Calculated properties

Compound & Symmetry & Case & Functional & Remark & Result \\
\hline
monoclinic strontium tungsten oxide (SrWO4) & C2/c & Au_W defect, 1-in-4 replacement & r²SCAN+rVV10 & - & net spin moment of the cell 3 μB; largest spin moment on one atom 0.595 μB \\
rhombohedral potassium hexafluorophosphate (KPF6) & R-3 & (11-20)-oriented surface, 3.7 Å thick layer & PBEsol & - & electron affinity 1.6 eV \\
(1 0 0)-oriented monoclinic La3IrPt2 surface & C2/m & 20.6 Å thick layer & GAM & - & calculated band gap 0.0 eV \\
tetragonal Fe3Pd5 & P4/mmm & - & r2SCAN & - & density of states within about 0.2 eV of the Fermi level 0.582 states/eV per atom; spin polarisation near the Fermi level -58.92 %; largest spin moment on one atom 3.256 μB \\
tetragonal Y2Pd4ZnSi3 & P-4m2 & neutral V_Pd defect (site 1 of 3), supercell size: 30 atoms & optPBE-vdW & - & density of states within about 0.4 eV of the Fermi level 0.522 states/eV per atom \\
rhombohedral GaAl4AsSb4 & R3m & Si_Sb defect (site 3 of 4), 1-in-28 replacement & r2SCAN & - & lattice constant a 4.284 Å; lattice constant c 52.69 Å; mean distance from the doped site to its 4 nearest neighbours 2.446 Å; change in volume per atom -0.778 % \\
(11-20)-oriented rhombohedral SrPbSe2 surface & R-3m & 6.5 Å thick layer & MS0 & - & ionization potential 3.9 eV \\
antiperovskite Ca3TlN & - & neutral Ca_Tl defect, 40-atom supercell, elemental reference states & LDA & doubtful & defect formation energy 1.7 eV \\